* Sn2ZrCu2Ca (No. 160), keeping the CaAu2ZrSn2 lattice: PBE average nearest-neighbor distance ⟨d_NN⟩ 2.754 Å, ⟨d⟩ from the Cu site to its 8 NNs 2.882 Å
* Zn2PCl (No. 156), (0001) plane strained biaxially by +1.5%, remaining dimensions unchanged: PBE+D3(BJ) average nearest-neighbor distance ⟨d_NN⟩ 2.352 Å, shortest P–neighbor distance in the first coordination shell 2.255 Å, distance from phosphorus to the furthest atom in its first coordination sphere 2.322 Å
* HfTiGe2 (Cmmm), +3% uniaxial strain along [010], other dimensions held: PBE average nearest-neighbor distance ⟨d_NN⟩ 2.665 Å, shortest Hf–neighbor distance in the first coordination shell 2.759 Å, distance from hafnium to the furthest atom in its first coordination sphere 3.193 Å
* Ga3AlN4 (Amm2), +2% uniaxial strain along [010], other dimensions held: PBEsol average nearest-neighbor distance ⟨d_NN⟩ 1.932 Å, shortest Al–neighbor distance in the first coordination shell 1.913 Å, distance from aluminum to the furthest atom in its first coordination sphere 1.917 Å
* copper: PBEsol average nearest-neighbor distance ⟨d_NN⟩ 2.522 Å, lattice parameter a 3.566 Å, ⟨d⟩ from the Cu site to its 12 NNs 2.522 Å [experimental value: a = 3.61 Å (fcc, 298 K)]
* SnSi6C7 (No. 160), +3% uniaxial deformation along [1-100], cell otherwise fixed: PBEsol average nearest-neighbor distance ⟨d_NN⟩ 1.905 Å, shortest C–neighbor distance in the first coordination shell 1.851 Å, distance from carbon to the furthest atom in its first coordination sphere 2.059 Å
* AgPt3 (No. 221), keeping the Pt3Zn lattice: PBEsol average nearest-neighbor distance ⟨d_NN⟩ 2.740 Å, ⟨d⟩ from the Ag site to its 12 NNs 2.740 Å
* NbWTe4, sheet, under an in-plane biaxial strain of +2%: r2SCAN average nearest-neighbor distance ⟨d_NN⟩ 2.779 Å, thickness excluding van der Waals radii 4.201 Å, shortest Nb–neighbor distance in the first coordination shell 2.772 Å, distance from niobium to the furthest atom in its first coordination sphere 3.004 Å
* ordered Hf0.25Zr0.75Se2 (No. 12), sheared by +5.4% between the [100] and [010] axes: PBE average nearest-neighbor distance ⟨d_NN⟩ 2.681 Å, shortest Se–neighbor distance in the first coordination shell 2.633 Å, distance from selenium to the furthest atom in its first coordination sphere 3.246 Å
* W3MoO12 (P4mm), +1.6% biaxial strain in the (001) plane, other dimensions held: PBE average nearest-neighbor distance ⟨d_NN⟩ 1.846 Å, shortest W–neighbor distance in the first coordination shell 1.754 Å, distance from tungsten to the furthest atom in its first coordination sphere 1.940 Å
* ZnNdSbO (No. 129), (001) plane strained biaxially by +1.5%, remaining dimensions unchanged: LDA average nearest-neighbor distance ⟨d_NN⟩ 2.500 Å, shortest O–neighbor distance in the first coordination shell 2.311 Å, distance from oxygen to the furthest atom in its first coordination sphere 2.311 Å
* ordered HfS1.2Se0.8 (No. 8), (001) plane strained biaxially by -3%, remaining dimensions unchanged: PBE+D3(BJ) average nearest-neighbor distance ⟨d_NN⟩ 2.544 Å, shortest Hf–neighbor distance in the first coordination shell 2.506 Å, distance from hafnium to the furthest atom in its first coordination sphere 2.648 Å
* CCdTS (No. 121), keeping the Cu2CdSnSe4 lattice: PBE average nearest-neighbor distance ⟨d_NN⟩ 2.511 Å, ⟨d⟩ from the S site to its 4 NNs 2.551 Å
* ordered PdCoGe0.5Si0.5 (No. 187), keeping the Pd2Ir2GeSi lattice: PBEsol average nearest-neighbor distance ⟨d_NN⟩ 2.484 Å, ⟨d⟩ from the Co site to its 14 NNs 2.780 Å
* AlGaInAs3 (No. 156), keeping the InGaAlP3 lattice: PBE average nearest-neighbor distance ⟨d_NN⟩ 2.415 Å, ⟨d⟩ from the As site to its 4 NNs 2.452 Å
* 1T-hafnium diselenide, (0001) plane strained biaxially by +1%, remaining dimensions unchanged: PBE+D3(BJ) average nearest-neighbor distance ⟨d_NN⟩ 2.677 Å, shortest Hf–neighbor distance in the first coordination shell 2.677 Å, distance from hafnium to the furthest atom in its first coordination sphere 2.677 Å
* lithium indium tungstate (No. 15), sheared by +1.5% between the [100] and [010] axes: PBEsol average nearest-neighbor distance ⟨d_NN⟩ 1.887 Å, shortest W–neighbor distance in the first coordination shell 1.794 Å, distance from tungsten to the furthest atom in its first coordination sphere 2.184 Å
* Ni2CoFe3 (No. 12), (001) plane strained biaxially by +3%, remaining dimensions unchanged: PBE average nearest-neighbor distance ⟨d_NN⟩ 2.508 Å, shortest Ni–neighbor distance in the first coordination shell 2.507 Å, distance from nickel to the furthest atom in its first coordination sphere 2.608 Å
* germanium monoselenide, sheet: PBEsol average nearest-neighbor distance ⟨d_NN⟩ 2.504 Å, thickness excluding van der Waals radii 2.646 Å, lattice parameter a 3.942 Å, b-axis lattice constant 4.056 Å, ⟨d⟩ from the Se site to its 3 NNs 2.615 Å
* MnCoPt6 (P4/mmm), +6.75% shear strain between [001] and [100]: PBEsol average nearest-neighbor distance ⟨d_NN⟩ 2.628 Å, shortest Pt–neighbor distance in the first coordination shell 2.622 Å, distance from platinum to the furthest atom in its first coordination sphere 2.844 Å
* Ni3CoSi8 (No. 65), +1.6% uniaxial deformation along [010], cell otherwise fixed: PBEsol average nearest-neighbor distance ⟨d_NN⟩ 2.312 Å, shortest Ni–neighbor distance in the first coordination shell 2.323 Å, distance from nickel to the furthest atom in its first coordination sphere 2.351 Å
* In3Ga2AlP6 (C222), on the lattice of In3Ga2AlAs6: PBEsol average nearest-neighbor distance ⟨d_NN⟩ 2.510 Å, ⟨d⟩ from the P site to its 4 NNs 2.545 Å
* ordered Ga0.5Al0.5P (No. 115), keeping the GaAlAs2 lattice: PBEsol average nearest-neighbor distance ⟨d_NN⟩ 2.455 Å, ⟨d⟩ from the P site to its 4 NNs 2.456 Å
* Zn2MnLa (No. 123), keeping the LaMnAu2 lattice: PBEsol average nearest-neighbor distance ⟨d_NN⟩ 2.813 Å, ⟨d⟩ from the Zn site to its 13 NNs 3.069 Å